At the DFT (LDA) level, Mg substituting for Li in LiIrF6 (R-3) (1 in 4) shows a DOS near EF (about ±0.4 eV) of 0.564 states/eV per atom, a spin polarization near the Fermi level of -68.15 %, a total magnetic moment per cell of 6.831 μ_B and a max. atomic spin moment ms of 1.119 μ_B.

At the DFT-HSE06 level, substitutional vanadium on the Ge site in hexagonal hafnium germanide (Hf5Ge3) (P63/mcm) (1 in 12) (remark: doubtful) shows a ΔE_sub of 2.6 eV.

According to rev-vdW-DF2, a neutral V vacancy in VTa4NbC6 (P-3m1) (48-atom cell, from the pure elements) (remark: doubtful: it includes the strain energy of another functional's geometry) has a formation energy E_f of 4.6 eV.

At the DFT-r2SCAN level, rhombohedral Al4NP3 (R3m) shows a directionally averaged hole effective mass (harmonic mean) of 0.407 m_0, a VRH shear modulus G of 48.13 GPa, a Hill-averaged Young's modulus of 124.8 GPa, a C11 of 159.2 GPa and a C12 of 76.05 GPa.